DFT results

1. Cs3SiTe3 (11-1) surface (C2/m): DFT (r2SCAN) surface energy per unit area 0.2 J m-2
2. Fe6Si2B (P-62m), (10-11) surface: DFT (r2SCAN) surface energy per unit area 2.4 J m-2
3. KNa2Sb (100) surface (Fm-3m): DFT (r2SCAN) surface energy per unit area 0.4 J m-2
4. AcBiOS2 (001) surface (P4/nmm): r2SCAN+rVV10 surface energy per unit area 0.3 J m-2
5. Li2Ca2NdYF12 (10-10) surface (P3), another cut: DFT (r2SCAN) (remark: perhaps lowered by a distortion) surface energy per unit area 1.1 J m-2
6. Ti4Co2Pd3Sn4 (P42/nmc), (100) surface: DFT (r2SCAN) surface energy per unit area 1.7 J m-2
7. FeGa (101) surface (Pnma): DFT (r2SCAN) surface energy per unit area 1.2 J m-2
8. TiCrGe (Pnma), (111) surface: DFT (r2SCAN) surface energy per unit area 1.9 J m-2